{"formula": "K3NaRu2O8", "sg": "P-3m1", "xc": "DFT-HSE06", "redshift of the HSE06 gap Eg upon FM alignment of the moments [eV]": 0.13, "HSE06 band gap in the ferromagnetic state [eV]": 2.42}